1. Al7GaN8 (space group #8), As_N, ordered alloy, substitution at a 2a site surrounded by 3 aluminum and 1 gallium atoms, on average 1.91 Å away: DD-RSH-CAM trap level E_t − E_v (+1/0) 1.71 eV, trap depth E_c − E_t (+1/0) 4.27 eV
2. reaction ClCN(g) + e⁻ → CN⁻(g) + Cl(g), parent molecule: cyanogen chloride: B2GP-PLYP-D3(BJ)//ωB97X-D3(BJ) (remark: not checked against measurements) thermochemical onset at 0 K 0.48 eV
3. HfZrO4 (space group Pc), Mg on Hf's site next to interstitial H, an ordered alloy, in its lowest form at each charge: DD-r²SCAN (remark: not checked against measurements) lowest principal elastic dipole moment at charge -1 and E_F = E_v (positive sign: defect expands the lattice) 0.0 eV, middle eigenvalue of the elastic dipole tensor, charge state -1, E_F at the valence band maximum (positive for lattice expansion) 2.5 eV, largest elastic dipole eigenvalue at charge -1, Fermi energy at the valence-band maximum (positive if the lattice expands) 5.4 eV
4. O vacancy near the amorphous ZrO2/amorphous Al2O3 interface, 5.6 Å into the amorphous ZrO2 from interface 2, site bonded to 3 Zr, E_F at the VBM of amorphous ZrO2, vs. O2 molecules: HISS (remark: one site in one model; a nearby site is lower; a lower state of another sort isn't counted; not checked against measurements) defect formation energy in charge state +1 2.10 eV
5. the reaction Si(CH3)2(OC(CH3)(CHC(CH3)(O)))* → acac* + Si(CH3)2* on Ni(111), acac: acetylacetonate: harmonic transition-state theory on RPBE//rev-vdW-DF2 log10 of the rate constant of the forward reaction in s⁻¹ at 200 °C 6.8, log10 of the rate constant of the forward reaction in s⁻¹ at 300 °C 7.9, log10 of the rate constant of the forward reaction in s⁻¹ at 400 °C 8.7, lg(k_rev/s⁻¹) at 300 °C, site-normalised, unit coverages 8.4
6. polar orthorhombic (Pca21) ZrO2 with Y on 12.5% of the cation sites and Ta on 12.5% of the cation sites, stress-free, one quasi-random Zr24Y4Ta4O64 cell, uniform polarization reversal through the tetragonal structure: r²SCAN+rVV10 mean anion travel with respect to the cation sublattice 0.563 Å, Z* of an anion averaged over its travel -1.97 e
7. O interstitial in amorphous In-Ga-Zn-O (In:Ga:Zn = 1:1:4), at a site where it rests at charge 0 as a peroxide ion, with O bonded to Zn at 2.02 Å, Zn at 2.06 Å, In at 2.62 Å, and O bonded to Zn at 2.03 Å, Zn at 2.05 Å, Zn at 2.10 Å: HISS (remark: a learned potential made the glass; not checked against measurements, and a related check on crystals missed; a single hole may be bound too weakly; one site in one model) correlation energy U including structural relaxation -0.67 eV
8. gas-phase reaction Rh(EtCp)(cod) + H2 → RhH(cod) + EtCpH, cod: 1,5-cyclooctadiene: transition-state theory on ωB97M-V//PBE0-D3(BJ) (remark: not checked against measurements; the saddle lies below the separated products; oxidative addition wasn't searched) log10 of the pseudo-first-order rate constant in s⁻¹ at 100 Pa of co-reactant and 200 °C -14.4, log10 of the pseudo-first-order rate constant in s⁻¹ at 100 Pa of co-reactant and 300 °C -11.2, log10 of the pseudo-first-order rate constant in s⁻¹ at 100 Pa of co-reactant and 400 °C -8.9
9. the reaction IrCp(CO)2* → Ir(CO)2* + (Cp)* on Ir(111): rev-vdW-DF2 (remark: this method missed its lab check) reaction barrier measured from the adsorbed reactant 0.41 eV, saddle-point energy with respect to the gaseous reactant -3.15 eV
10. MoP (space group #187), unsupported nanowire of diameter 1.18 nm with its axis along [0001], made, 24 atoms per unit cell, composition Mo12P12, T = 300 K, transport along the wire axis: PBEsol on rescaled r²SCAN geometries (remark: not checked against measurements) ballistic conductance for a Fermi level shift of -0.2 eV 13.3 G₀, ballistic conductance for a Fermi level shift of -0.1 eV 10.1 G₀, ballistic conductance for a Fermi level shift of +0.1 eV 9.81 G₀, ballistic conductance for a Fermi level shift of +0.2 eV 11.5 G₀
11. monoclinic ZrO2 (space group P21/c), Co on Zr's site, in its lowest form at each charge: DD-r²SCAN (remark: not checked against measurements) trap level E_t − E_v (-1/-2) 2.47 eV, pressure coefficient of the energy separation from the VBM up to the (-1/-2) level 28 meV/GPa, pressure dependence of the (-1/-2) level depth below E_C, d(E_C − E_T)/dP -26 meV/GPa
12. H3PO4-induced splitting of GeF3-OGe(OH)3 (GeO2 model cluster) at its Ge–O bond under aqueous conditions, microsolvated by 3 extra waters, 1 mol/L etchant, associative route, not the most favorable path found: PBE0-D3(BJ)/SMD//B3LYP-D4 (remark: this method missed its lab check; rough, as a constrained structure stands in for a saddle) free energy of activation ΔG_act (25 °C, max. rise from reactants or any prior minimum) 46.7 kJ mol⁻¹